DFT results

At the HSE06 level, CaInSCl [R3m] shows a computed E$_g$ of 2.9 eV.
According to PBEsol, Ti$_2$H [C2/m] (remark: doubtful: it relaxed to a cell whose proportions differ from the given one's by over 8%) has a volume per atom of 12 Å³/atom.
According to r2SCAN, TiVN [P4/mmm] has an in-plane ρλ product of 9.151 10⁻¹⁶ Ω m² and a c-axis resistivity scaling figure of merit (ρ$_{0λ}$) of 8.780 10⁻¹⁶ Ω m².
According to HSE12, BaSrCrTaO$_6$ [F-43m] (at 8 GPa) (remark: not the ground state; without LO-TO splitting) has a highest phonon wavenumber at q = 0 (without LO–TO splitting) of 908 cm⁻¹.
At the r2SCAN level, dimanganese nitride [P6$_3$/mmc] shows a volume per atom of 9 Å³/atom.
At the HSE06 level, PbSi$_3$Ge$_4$ [R3m] shows a density of states N(E) averaged over approximately E$_F$ ± 0.2 eV of 0.090 states/eV per atom.
According to PET-OMat-S+D3(BJ) (machine-learned potential), CaAl$_2$C$_2$ [P-3m1] (at 4 GPa) has a κ$_l$,avg (300 K) of 34.17 W/(m·K), a basal-plane (⊥ c) lattice thermal conductivity at T = 300 K of 39.55 W/(m·K), a lattice thermal conductivity parallel to c (300 K) of 23.42 W/(m·K) and an orientation-averaged phonon thermal conductivity at 300 K for isotopically pure material of 35.15 W/(m·K).
According to r2SCAN, YGaAl$_2$N$_4$ [Pmm2] (ε_[010] = +2.4%, uniaxial) has a static k value of 11.
According to PBEsol, rhombohedral Al4C3 [R-3m] (+1% biaxial strain in the (10-10) plane) has a total energy per atom referenced to zero strain of 2.479 meV per atom and an average in-plane stress (tensile positive) of 3.449 GPa.
According to rVV10, BaBi$_2$Se$_4$ [R-3m] (at the lattice parameters of BaBi$_2$S$_4$) (remark: without LO-TO splitting) has a highest phonon wavenumber at q = 0 (without LO–TO splitting) of 189 cm⁻¹.
According to PBEsol, KAsTe$_2$ [R3m] (remark: doubtful) has an ε$_∞$ (isotropic average) of 16.48 and a n$_{avg}$ (long-wavelength limit, mean over directions) of 4.059.
According to r2SCAN, Au3Ag [Cmmm] has an intrinsic resistivity at 300 K of 3 uOhm cm.
At the HSE06 level, ordered Al$_{0.25}$Ga$_{0.75}$P$_{0.25}$As$_{0.5}$Sb$_{0.25}$ [P1] shows a volume per atom of 24 Å³/atom.
According to SCAN, Ga2Sb [P63/mmc] (+2.4% uniaxial strain along [0001], other dimensions held) has a density of states N(E) averaged over approximately E$_F$ ± 0.2 eV of 0.407 states/eV per atom and a uniaxial tensile stress (negative in compression) of 1.314 GPa.
According to r2SCAN, Ti$_4$WRu$_3$ [P4/mmm] has a density of states N(E) averaged over approximately E$_F$ ± 0.2 eV of 0.497 states/eV per atom.
According to rMS-RPBEl, ZnTaN$_2$ [P4/mmm] has a volume per atom of 10 Å³/atom.
According to N12, BaNiGa [P6$_3$/mmc] has a formation energy from the elements of -0.2 eV per atom.
According to optB88-vdW, LiSn2I5 [C2] has a lowest zone-center optical phonon frequency (negative if imaginary) of 28.71 cm⁻¹.
According to SevenNet-l3i5+D3(BJ) (machine-learned potential), Mg2HgO3 [C2/m] has a volume per atom of 12 Å³/atom.
At the r2SCAN level, HfTi$_5$N$_6$ [P4/mmm] shows an intrinsic resistivity at 300 K of 27 uOhm cm.
At the PBEsol level, Ta$_3$Co$_2$In$_3$ [P-62m] shows a density of states N(E) averaged over approximately E$_F$ ± 0.2 eV of 0.543 states/eV per atom, a spin polarization P close to the Fermi level of -16.49 %, an arithmetic mean of the Voigt and Reuss shear moduli of 76.05 GPa, a modulus of elasticity (Hill average) of 198.4 GPa, a second-order elastic constant C$_{11}$ of 262.2 GPa and a second-order elastic constant C$_{12}$ of 113.0 GPa.
According to PBEsol, SrCa2PbTeSe3 [Pm] (remark: doubtful) has an electron effective mass m* of 0.40 m_e.
According to SCAN, MgZn$_2$WN$_4$ [I-42m] has a computed E$_g$ of 2.6 eV.
At the r2SCAN level, In4Ga2P3As3 [P3m1] (at 3 GPa) shows a volume per atom of 24 Å³/atom.